Calculated properties

## CdSbO2Cl [No. 11]
DFT (PBEsol) results
calculated smallest direct gap: 2.647 eV

## Th2N2S [No. 164]
r2SCAN meta-GGA results
calculated smallest direct gap: 2.027 eV

## ScAlO3, (010) thin film, film thickness ~8 Å, plane indexed on the ordered lattice, Ga replacing the outermost Sc atoms
HSE06 hybrid DFT results
calculated smallest direct gap: 4.741 eV

## Mo2STe3 [C2/m], sheet, 3 layers
r2SCAN+rVV10 results
calculated smallest direct gap: 1.084 eV

## BaCdOS (11-20) surface [No. 186], t_film = 10.4 Å
HISS results
calculated smallest direct gap: 3.653 eV

## MgTi3O6, (11-20) thin film, film thickness ~8 Å, plane indexed on the ordered lattice, N replacing the outermost O atoms
r2SCAN meta-GGA results
calculated smallest direct gap: 1.418 eV

## LiTlCl4 [No. 12], isolated sheet, 3-layer
rVV10 results
calculated smallest direct gap: 1.827 eV

## Cs2SiH6 (11-20) surface [No. 164], t_film = 5.7 Å
HISS+SOC results
calculated smallest direct gap: 3.065 eV

## InGa3P3As [R3m], (11-20) surface, 7.9 Å film
HISS results
calculated smallest direct gap: 2.514 eV

## CsPbBr3 (100) surface [No. 63], t_film = 6.7 Å
r2SCAN meta-GGA results
calculated smallest direct gap: 2.044 eV

## Zn2In2O5 (11-20) surface [No. 160], t_film = 6.9 Å
HSEsol+SOC results
calculated smallest direct gap: 2.392 eV

## ScTaS4 [No. 10], isolated sheet, 3-layer
HSE06+D3 results
calculated smallest direct gap: 0.760 eV

## HfTiSSe3 [No. 12], isolated sheet, 2-layer
r2SCAN+D3(BJ)-ATM results
calculated smallest direct gap: 0.253 eV

## RbSnCl2I [No. 11]
r2SCAN-L results
calculated smallest direct gap: 2.298 eV

## LuSF [No. 166]
r2SCAN meta-GGA results
calculated smallest direct gap: 3.600 eV

## MgCdS2 [Pna21], (010) surface, 4.1 Å film
HSE06 hybrid DFT results
calculated smallest direct gap: 4.015 eV

## pyrite-type GeN2 (001) surface [No. 205], t_film = 7.0 Å
rev-vdW-DF2 results
calculated smallest direct gap: 1.212 eV

## KScS2 [R-3m], (11-20) surface, 7.6 Å film
HISS results
calculated smallest direct gap: 3.732 eV

## PbSnSTe (010) surface [No. 8], t_film = 8.6 Å
HISS results
calculated smallest direct gap: 1.597 eV

## Cd3ZnS4 [R3m], (11-20) surface, 4.0 Å film
HSE06 hybrid DFT results
calculated smallest direct gap: 3.224 eV

## AgPS (100) surface [No. 62], t_film = 11.8 Å
HSE06 hybrid DFT results
calculated smallest direct gap: 1.073 eV

## CdHg2Zn2Te5 [No. 119]
HSE06 hybrid DFT results
calculated smallest direct gap: 0.914 eV

## Pb2CdSeTe2 [C2/m], (110) surface, 4.2 Å film
HSE06 hybrid DFT results
calculated smallest direct gap: 2.107 eV

## CaBiS2Br [C2/m], (110) surface, 7.7 Å film
HSE06 hybrid DFT results
calculated smallest direct gap: 3.074 eV

## IrPTe [No. 198]
HSE06 hybrid DFT results
calculated smallest direct gap: 2.291 eV

## Cu2HgGeS2Te2 [Fmm2], (110) surface, 8.7 Å film
HSE06 hybrid DFT results
remark: doubtful: the cells may differ in a second way, such as a distortion that only some of them made, so their differences needn't come from the stated change
calculated smallest direct gap: 0.478 eV

## SrBe2PAs [I4mm]
HSE06 hybrid DFT results
calculated smallest direct gap: 1.428 eV
hole mass (harmonic mean over directions): 0.244 m_e

## Cu2HfSe2Te (110) surface [No. 12], t_film = 11.5 Å
HSE06 hybrid DFT results
calculated smallest direct gap: 1.823 eV

## Ag2HgSiSe4 [No. 121]
HSE06 hybrid DFT results
calculated smallest direct gap: 0.989 eV

## K6O2Se [P-31m], (11-20) surface, 13.8 Å film
DFT-LDA results
calculated smallest direct gap: 0.982 eV

## RbAgH2Br4 [I222], (100) surface, 9.2 Å film
HSE06 hybrid DFT results
calculated smallest direct gap: 3.517 eV

## In4PSb3 (11-20) surface [No. 160], t_film = 4.5 Å
DFT (PBEsol) results
calculated smallest direct gap: 1.428 eV